formula & symmetry & case & method & remark & result \\
\hline
AuAlS$_2$ & P4$_2$/m & neutral $\mathrm{V_{Al}}$, 32-atom supercell, referenced to the pure elements & r²SCAN & - & formation energy 5.83 eV \\
corundum-type V$_2$O$_3$ (11$\bar{2}$0) surface & - & 4.8 Å thick film & HSE & doubtful & electron affinity 4.34 eV \\
WCuAl (0001) surface & P3$_1$12 & 10.6 Å thick film & optB88-vdW & doubtful: it includes the strain energy of another functional's geometry & surface energy 1.65 J/m2 \\
Ag$_3$CuIn$_4$Te$_8$ & P$\bar{4}$ & $\mathrm{Zr_{In}}$ (site 2 of 3), 1-in-8 replacement & r²SCAN & - & net spin moment of the cell 0.993 μB; largest spin moment on one atom 0.569 μB \\
Nb$_2$Sn (001) surface & I4/mmm & 18.1 Å thick film & GGA-PBEsol & - & surface energy 3.35 J/m2 \\
Mg$_2$YAu & Cmcm & - & PET-OMAD-S (machine-learned potential) & - & volume 22.3 Å³/atom \\
Hf2S & P-3m1 & W substituting for Hf, 1 in 18 & GGA-PBEsol & - & substitution energy 2.51 eV \\
ordered ZnGe$_{0.5}$Si$_{0.5}$P$_2$ & I$\bar{4}$ & - & DD-PBE0 & - & calculated widest gap near the Fermi level 1.627 eV; calculated gap between filled and empty levels 1.627 eV \\